We ran optB88-vdW on rev-vdW-DF2 geometries on an ordered monolayer of the aminosilane C8H21NSi (O-H* + R-SiMe2(NMe2) → O-SiMe2R* + HNMe2, R = butyl) on hydroxylated α-Al2O3(0001), with 15.3 bridging OH per nm² (3.41 molecules per nm², 2 per cell) (remark: not checked against measurements) and found that its reaction energy per molecule (from the uncoated surface and the gas, negative if favourable) is 0.04 eV. We ran PBEsol on tetragonal (P42/nmc) Hf₀.₅Zr₀.₅O₂ co-doped with 6.25 at.% Y and 6.25 at.% Ta (cation basis) (in-plane lattice fixed to the polar phase's (001) plane at -2% biaxial strain, most stable orientation of this phase, one Hf₁₄Zr₁₄Y₂Ta₂O₆₄ special quasirandom structure) (remark: not checked against measurements) and found that its shortest edge of the pseudocubic cell is 4.943 Å, its middle edge of the pseudocubic cell is 5.142 Å and its longest edge of the pseudocubic cell is 5.186 Å. When NMe3 adsorbed on amorphous Si3N4 with 4.3 NH2 and 4.3 NH per nm² (associative (non-dissociative) adsorption at 0.86 nm⁻²) is calculated with HSE06-D3//r2SCAN+rVV10 (remark: not checked against measurements; one small patch, and a learned potential made the glass; the surface is metastable, as it has a lower form), the adsorption energy (negative if bound) is -0.57 eV. We ran ωB97M-V/SMD//B3LYP-D4 on the 1st intermediate of aq. Si-Ge cleavage by HF (SiH₂(OH)-GeH₃, cluster model for SiGe) (3 further explicit waters, etchant at 1 mol/L, associative path; at this point: adduct) and found that its Si-Ge Wiberg bond order (bond to the leaving group) is 0.92, its intrinsic atomic orbital charge on the central Si is 0.95 e, its intrinsic atomic orbital charge on the leaving Ge is 0.12 e and its Si-F Wiberg bond order (new bond) is 0.35. We ran HSE06 on the point defect Hᵢ in LiNbO3-type LiTaO₃ (remark: a lower state may be missing) and found that its highest stable charge is 1 e and its lowest stable charge is -1 e. We ran ωB97M-V//ωB97X-D3(BJ) on gaseous Mn(MeCp)(CO)3 (name: tricarbonyl(methylcyclopentadienyl)manganese) (remark: not checked against measurements; the double hybrid and the other functionals disagree) and found that its vertical ionization energy is 7.72 eV. When AsO(OH)₂ → As(OH)₂ + O (gas phase) is calculated with ωB97M-V//ωB97X-D3(BJ) (remark: not checked against measurements), the bond dissociation energy at 0 K is 3.52 eV. When the tetragonal P42/nmc phase of ZrO₂ with Nb substituting on 12.5% of the cation sublattice, charge-balanced by vacancies on 3.12% of the cation sites (no applied stress, one SQS realization with cell contents Zr₂₇Nb₄O₆₄) is calculated with r2SCAN+rVV10, the effective coordination number of Nb is 5.2, the mean bond length of Nb is 1.967 Å, the effective coordination number of Zr is 6.5, the mean bond length of Zr is 2.144 Å, the effective coordination number of O is 3.1 and the mean bond length of O is 2.115 Å. When a surface Mo atom (bonded to O and 10 Mo, and to Cl of the adsorbate; 1.1 Å below the adsorbate-free surface's top heavy atom; one of 4 alike) beside reacted HfCl4 (split into Cl3Hf (on Mo and O) and Cl (on Mo)) on Mo(110)-(2×1) with 0.5 ML of O in threefold hollow sites (surface concentration Γ = 0.89 nm⁻²) is calculated with RPBE ΔSCF on r2SCAN+rVV10 geometries (remark: its lab check passed, but had no case like this; other products may be lower), the core-level Mo 3d5/2 binding energy (from the Fermi level, calibrated to one measured line) is 227.95 eV and the core-level Mo 3d5/2 binding-energy shift (relative to the substrate's own line) is 0.06 eV. When a Zn atom (bonded to 4 O; 3.64 Å from the defect) at an O vacancy (charge +2; the missing O was bonded to 2 In and 2 Zn; nearest metals In at 2.2 Å, Zn at 2.2 Å, Zn at 2.2 Å, In at 2.3 Å and Zn at 3.6 Å) in amorphous In-Ga-Zn oxide (In:Ga:Zn = 5:1:6) is calculated with LAK on r2SCAN geometries (remark: such values missed their lab check; a learned potential made the glass; includes a lasting rearrangement of the glass), the quadrupole coupling C_Q of ⁶⁷Zn is -13.4 MHz. We ran transition-state theory on ωB97M-V//r2SCAN+rVV10 on tetrakis(dimethylamido)hafnium adsorbed on fully H-covered 4H-SiC(0001) with one adatom on each top Si site (cell footprint 0.98 nm²) (remark: not checked against measurements; on the hexagonally stacked one of this polytype's two terraces) and found that its log10 of the rate constant of molecular desorption in s⁻¹ (150 °C) is 11.4 and its log10 of the rate constant of molecular desorption in s⁻¹ (250 °C) is 12.9. We ran DD-PBE0 on HSE06 geometries on a nearest-neighbor C_Si–Cuᵢ pair in alpha-quartz SiO₂ (P3₂21, No. 154) (charge +2, spin 1/2, about C1 symmetry, nucleus: Si with 4 O at 1.59 to 1.68 Å and 1 Cu at 2.61 Å, 2.61 Å from the atom with the most spin) (remark: the isotropic part lacks core polarization) and found that its isotropic ²⁹Si hyperfine coupling a is 5.96 MHz and its axial ²⁹Si hyperfine coupling b (A∥ = a + 2b) is -0.72 MHz.